## HfSmSi (I4/mmm)
DFT (r2SCAN) results
computed VBM–CBM gap: 0.00 eV

## Mo3WS4Se4 (P3m1), under uniaxial strain of +3% in the [11-20] direction
vdW-DF results
computed VBM–CBM gap: 0.51 eV